Compound; Symmetry; Functional; Calculated lowest direct bandgap [eV]; Calculated band-gap energy (incl. SOC) [eV]
trigonal HgInZrI6; P312, No. 149; HSE06; 0.56; 0.42